compound	system	functional	remark	result
an O vacancy with added NH near the interface of Al2SiO5 on GaN(0001)	0.8 Å into the amorphous Al2SiO5 from interface 1, the Ga face, (0001), of GaN against Al2SiO5	HISS	one site in one model; a metastable level in HSE06; the same calculation in HSE06 missed its lab check	Fermi level position above the GaN VBM where the stable charge state changes between +2 and +1 1.86 eV; Fermi level position above the GaN VBM where the stable charge state changes between +1 and 0 1.13 eV
F_N defect near the Al2O3-on-GaN(0001) interface	6.2 Å into the GaN from interface 1, the Ga face, (0001), of GaN against Al2O3	DFT-HSE06	one site in one model; a metastable level; this method missed its lab check	Fermi level position above the GaN VBM where the stable charge state changes between +2 and +1 2.85 eV; Fermi level position above the GaN VBM where the stable charge state changes between +1 and 0 2.40 eV
dangling bond on an N atom bonded to two Si and one Ga, near Si3N4/polar-GaN interfaces	1.3 Å into the amorphous Si3N4 from interface 1, the Ga face, (0001), of GaN against Si3N4	HISS	one site in one model; the carrier is trapped on other atoms nearby; involves a charge at which the stack's own anions bond to each other; the same calculation in HSE06 missed its lab check	Fermi level position above the GaN VBM where the stable charge state changes between +1 and 0 1.17 eV
vacant N site near the interface of SiO2 on both polar faces of GaN	0.7 Å into the GaN from interface 2, the N face, (000-1), of GaN against SiO2, at a site bonded to 3 Ga + 1 Si	HISS	one site in one model; a metastable level in HSE06; the same calculation in HSE06 missed its lab check	Fermi level position above the GaN VBM where the stable charge state changes between 0 and -1 3.30 eV
an O vacancy near the interface of HfO2 on GaN(0001)	0.8 Å into the amorphous HfO2 from interface 1, the Ga face, (0001), of GaN against HfO2	DFT-HSE06	one site in one model; one charge is only metastable; includes a wider rearrangement of the stack; this method missed its lab check	Fermi level position above the GaN VBM where the stable charge state changes between 0 and -1 4.39 eV; Fermi level position above the GaN VBM where the stable charge state changes between 0 and -2 4.31 eV